1. HgISbTe (010) surface [Cm], d_slab = 8.5 Å: revTPSS CBM depth below vacuum 4.02 eV
2. Ga3Ge2RuY3 [P31m], neutral antisite Ge on the Ga sublattice (GeGa), 27-atom cell, μi = μi(pure element): PET-OMAD-S (machine-learned potential) E_form 0.11 eV